First-principles data

Compound & Symmetry & Functional & Band centre from the Fermi level (filled shells, S 3p) [eV] \\
\hline
PdS$_4$Se$_2$Ta$_2$ & C2/m & r2SCAN+rVV10 & -3.47 \\